Simulation summary

Compound	System	Functional	Remark	0 K thermochemical threshold energy [eV]
gas-phase dissociative ionization e⁻ + InMe(nBu) → In(nBu)⁺ + CH3 + 2 e⁻	-	r2SCAN-D4//ωB97X-D3(BJ)	not checked against measurements	7.81
gas-phase dissociative electron attachment e⁻ + Si(O)MeCl → SiMeCl⁻ + O	-	ωB97M-V//ωB97X-D3(BJ)	not checked against measurements	5.33
polar dissociation of an isolated CH2FCF3 molecule to CF3⁻ and CH2F⁺ by electron impact	parent molecule: 1,1,1,2-tetrafluoroethane	CCSD(T)//ωB97X-D3(BJ)	not checked against measurements	11.41
gas-phase dissociative ionization e⁻ + 4-FC6H4NH2 → C6H5FN⁺ (SMILES [NH]c1ccc(F)cc1) + H + 2 e⁻	parent molecule: 4-fluoroaniline	B2GP-PLYP-D3(BJ)//ωB97X-D3(BJ)	this method's mean absolute error is over its lab check's limit	11.63
gas-phase dissociative ionization e⁻ + GeH3(NHMe) → GeH3⁺ + NHMe + 2 e⁻	-	ωB97M-V//ωB97X-D3(BJ)	not checked against measurements	11.13
gas-phase dissociative electron attachment e⁻ + GaH2(SMe) → GaH(SMe)⁻ + H	-	CCSD(T)//ωB97X-D3(BJ)	not checked against measurements	1.63
gas-phase dissociative ionization e⁻ + Zr(vinyl)Cl3 → Zr(vinyl)Cl2⁺ + Cl + 2 e⁻	-	CCSD(T)//ωB97X-D3(BJ)	not checked against measurements	11.96
SnCl2⁺ + F + 2e⁻ channel in electron ionization of gaseous SnFCl2	-	CCSD(T)//ωB97X-D3(BJ)	not checked against measurements	12.87
appearance of Cl⁺ from gaseous SiH2Cl under electron impact (co-products: SiH2 + 2 e⁻)	-	PBE0-D3(BJ)//ωB97X-D3(BJ)	not checked against measurements	16.86
gas-phase dissociative ionization e⁻ + tBu-dad → (CH3)2CNCHCHNC(CH3)3 + CH3⁺ + 2 e⁻	parent molecule: 1,4-di-tert-butyl-1,4-diazabutadiene	r2SCAN-D4//ωB97X-D3(BJ)	-	12.50
gas-phase dissociative ionization e⁻ + WPhF5 → WPhF4 + F⁺ + 2 e⁻	-	ωB97M-V//ωB97X-D3(BJ)	not checked against measurements	21.41
fragmentation of a free OsF molecule into the Os⁻ anion and atomic fluorine upon electron capture	-	r2SCAN-D4//ωB97X-D3(BJ)	not checked against measurements; includes a large, rough spin-orbit shift	3.65
gas-phase ion-pair formation e⁻ + GeMe3(StBu) → GeMe3⁺ + StBu⁻ + e⁻	-	r2SCAN-D4//ωB97X-D3(BJ)	not checked against measurements	7.65
dissociative attachment of a free electron to POF2 (gas phase, products POF⁻ and F)	-	ωB97M-V//ωB97X-D3(BJ)	not checked against measurements	2.42
the gas-phase dissociative electron attachment e⁻ + TiCl(OEt) → Ti(OEt) + Cl⁻	-	B2GP-PLYP-D3(BJ)//ωB97X-D3(BJ)	not checked against measurements; a ground state's spin is unsure	1.88
dissociative electron attachment to gas-phase MnH(CO) yielding H⁻ and Mn(CO)	-	ωB97M-V//ωB97X-D3(BJ)	not checked against measurements; a ligand is only loosely held, with no true bond	1.38
reaction AlH(OSiH3)(g) + e⁻ → AlH⁺(g) + SiH3O(g) + 2e⁻	-	B2GP-PLYP-D3(BJ)//ωB97X-D3(BJ)	not checked against measurements	12.54
ReO2⁺ + Cl + 2e⁻ channel in electron ionization of gaseous ReO2Cl	-	r2SCAN-D4//ωB97X-D3(BJ)	not checked against measurements; a ground state's spin is unsure	13.98
gas-phase dissociative ionization e⁻ + ZnCl2(NMe3) → ZnCl2 + NMe3⁺ + 2 e⁻	-	B2GP-PLYP-D3(BJ)//ωB97X-D3(BJ)	not checked against measurements	8.84
gas-phase dissociative electron attachment e⁻ + ZnH(NEt2) → Zn(NEt2)⁻ + H	-	CCSD(T)//ωB97X-D3(BJ)	not checked against measurements	2.19
appearance of Cl⁺ from gaseous AuCl3 under electron impact (co-products: AuCl2 + 2 e⁻)	-	ωB97M-V//ωB97X-D3(BJ)	not checked against measurements	14.28
the gas-phase dissociative ionization e⁻ + Bi(NH2)3 → Bi(NH2)2⁺ + NH2 + 2 e⁻	-	PBE0-D3(BJ)//ωB97X-D3(BJ)	not checked against measurements	9.00
gas-phase ion-pair formation e⁻ + Mg(thd) → Mg⁺ + thd⁻ + e⁻	thd: 2,2,6,6-tetramethyl-3,5-heptanedionato	r2SCAN-D4//ωB97X-D3(BJ)	not checked against measurements	8.21
gas-phase dissociative electron attachment e⁻ + RuCpEt(CO) → RuEt(CO)⁻ + Cp	-	ωB97M-V//ωB97X-D3(BJ)	not checked against measurements; a ground state's spin is unsure	3.41
gas-phase ion-pair formation e⁻ + GeMe3(acac) → GeMe2(acac)⁺ + CH3⁻ + e⁻	acac: acetylacetonato	r2SCAN-D4//ωB97X-D3(BJ)	not checked against measurements	7.46
gas-phase dissociative electron attachment e⁻ + CF3COMe → CF3⁻ + CH3CO	parent molecule: 1,1,1-trifluoroacetone	PBE0-D3(BJ)//ωB97X-D3(BJ)	not checked against measurements	1.95
CF3CF2CO⁺ + F + 2e⁻ channel in electron ionization of gaseous C2F5COF	parent molecule: pentafluoropropionyl fluoride	B2GP-PLYP-D3(BJ)//ωB97X-D3(BJ)	this method's mean absolute error is over its lab check's limit	13.49
gas-phase dissociative ionization e⁻ + MoOCl(NEt2) → MoCl(NEt2) + O⁺ + 2 e⁻	-	ωB97M-V//ωB97X-D3(BJ)	not checked against measurements; a ground state's spin is unsure	20.23
appearance of F⁺ from gaseous HfF3 under electron impact (co-products: HfF2 + 2 e⁻)	-	B2GP-PLYP-D3(BJ)//ωB97X-D3(BJ)	not checked against measurements; the spin-orbit correction may lower a closed shell slightly too much	24.06
CoF3⁺ + F + 2e⁻ channel in electron ionization of gaseous CoF4	-	B2GP-PLYP-D3(BJ)//ωB97X-D3(BJ)	not checked against measurements; a ground state's spin is unsure	14.83
CI⁺ + Br + 2e⁻ channel in electron ionization of gaseous CBrI	-	CCSD(T)//ωB97X-D3(BJ)	-	11.05
dissociative electron attachment to gas-phase SeS2 yielding S⁻ and SeS	-	B2GP-PLYP-D3(BJ)//ωB97X-D3(BJ)	not checked against measurements	0.06